Calculated properties

ordered Ga₀.₅Al₀.₅P(001) [P2/m], film thickness 6.5 Å by PET-MAD-S 1.6 (machine-learned potential) -> surface energy 0.68 J/m2
HgZn2S2Te [Imm2], (100) surface, 8.0 Å film by r2SCAN+SOC (remark: doubtful: it includes the strain energy of another functional's geometry) -> surface energy 0.26 J/m2
L12 TiIr₃(311), film thickness 3.5 Å by vdW-DF-C09 (remark: doubtful: it includes the strain energy of another functional's geometry) -> surface energy 3.81 J/m2
Nb3Ir4Zn [P4/mmm], (110) surface, 10.1 Å film by PET-OMat-S (machine-learned potential) -> surface energy 2.36 J/m2
YbBr₂(110) [Pnnm], film thickness 9.3 Å by SevenNet-l3i5 (machine-learned potential) (remark: doubtful) -> surface energy 0.17 J/m2
ordered Ga₀.₂₅Al₀.₇₅P₀.₅Sb₀.₅(010) [Cm], film thickness 6.2 Å by r2SCAN+D3(BJ) (remark: doubtful: it includes the strain energy of another functional's geometry) -> surface energy 0.88 J/m2
LiZnPO4 [I-4], (100) surface, 9.5 Å film by vdW-DF3-opt1 (remark: doubtful: it includes the strain energy of another functional's geometry) -> surface energy 0.77 J/m2
TaMo₂Si₆(100) [C2/m], film thickness 17.8 Å by r²SCAN -> surface energy 2.44 J/m2
MgScNi [P-62m], (10-10) surface, 12.1 Å film by HSE (remark: doubtful: it includes the strain energy of another functional's geometry) -> surface energy 1.20 J/m2
Ni₅Si(10-10) [P-62m], film thickness 11.0 Å by HSE (remark: doubtful: it includes the strain energy of another functional's geometry) -> surface energy 2.33 J/m2
Ir₄Cu(101) [I4/m], film thickness 12.8 Å by vdW-DF-cx (remark: doubtful: it includes the strain energy of another functional's geometry) -> surface energy 3.72 J/m2
Au3CuIn [Pmmn], (001) surface, 15.6 Å film by PET-MAD-S 1.6 (machine-learned potential) -> surface energy 0.80 J/m2
Ca₃Al₂Si₂(010) [Immm], film thickness 8.9 Å by GGA-PBEsol -> surface energy 0.99 J/m2
Cu₂SiSe₄(101) [I-42m], film thickness 18.9 Å by PET-OMat-S (machine-learned potential) -> surface energy 0.24 J/m2
Ag₈In(100) [I4/mmm], film thickness 4.3 Å by SevenNet-0 (machine-learned potential) -> surface energy 0.91 J/m2
In4AlP2As3 [Cm], (010) surface, 8.4 Å film by DFT-LDA (remark: doubtful: it includes the strain energy of another functional's geometry) -> surface energy 0.73 J/m2
Rb₂ReCl₆(111) [Fm-3m], film thickness 5.7 Å by HSE (remark: not the ground state) -> surface energy 0.06 J/m2
Ca3Zn4 [Immm], (010) surface, 4.4 Å film by r²SCAN -> surface energy 0.80 J/m2
Cs₂K₂OsO₄(010) [C2/m], film thickness 6.4 Å by r²SCAN -> surface energy 0.41 J/m2
ordered Sr₀.₅Ca₀.₅AuSn(11-20) [P-3m1], film thickness 9.6 Å by HSE (remark: doubtful: it includes the strain energy of another functional's geometry) -> surface energy 0.87 J/m2
Zr₄Ag(001) [I4/mmm], film thickness 10.6 Å by PET-OMat-S (machine-learned potential) -> surface energy 1.45 J/m2
YCu₃P₂(11-20) [P-3m1], film thickness 5.9 Å by DFT-LDA (remark: doubtful: it includes the strain energy of another functional's geometry) -> surface energy 1.43 J/m2
SrPS₄(001) [P-1], film thickness 14.9 Å by PET-MAD-S 1.6 (machine-learned potential) -> surface energy 0.24 J/m2
Hf₃Rh₂PdGaAl₂(010) [Amm2], film thickness 6.2 Å by PET-MAD-S 1.6 (machine-learned potential) -> surface energy 2.28 J/m2